Calculated properties

## HfTiSe4 (Cmmm)
TPSS results
electronic density of states near the Fermi level (within about 0.2 eV): 0.119 states/eV per atom

## Ag₃CuCl₄ (No. 166)
PBE results
lattice parameter along the a axis: 3.837 Å
length of lattice vector c: 38.95 Å
calculated density: 5.305 g/cm^3
average nearest-neighbor distance: 2.719 Å

## Hf (Fm-3m)
rSCAN results
electronic density of states near the Fermi level (within about 0.2 eV): 1.405 states/eV per atom
⟨vF⟩: 4.592 10⁵ m/s

## Sc₂LuAlO₆ (No. 187)
MACE-MPA-0 (machine-learned potential) results
volume: 12.2 Å^3/atom

## NiAs-type NiBi (P63/mmc)
PBEsol results
remark: without LO-TO splitting
highest Γ-point phonon frequency: 222 cm⁻¹

## Sc₂InAlN₄ (No. 65), +1% uniaxial deformation along [100]
LAK results
volume: 11.3 Å^3/atom

## ScNbO₄ (No. 115)
PBE results
calculated density: 5.187 g/cm^3
average nearest-neighbor distance: 2.009 Å
lattice parameter along the a axis: 3.507 Å
length of lattice vector c: 5.255 Å
mean distance between the scandium site and the 4 closest atoms: 2.050 Å

## Al₃As₂Sb (No. 119)
r2SCAN results
volume: 25.0 Å^3/atom

## In₂GeSiO₇ (No. 8), ε_biax = -3% in the (001) plane
r2SCAN results
conduction-band effective mass: 0.32 m₀

## SnGe (No. 44), ε_biax = +2% in the (010) plane
PBE results
volume: 30.8 Å^3/atom

## TaNbP₂ (No. 44), ε_biax = +1% in the (001) plane
PET-MAD-S 1.6 (machine-learned potential) results
volume: 16.0 Å^3/atom

## Al₂PAs (No. 156), using the Ga₂PAs cell parameters
GFN1-xTB (tight binding) results
Hill shear modulus: 28.22 GPa
E_Hill: 70.14 GPa
C11: 88.84 GPa
C12: 28.52 GPa
C13: 20.78 GPa
C33: 91.06 GPa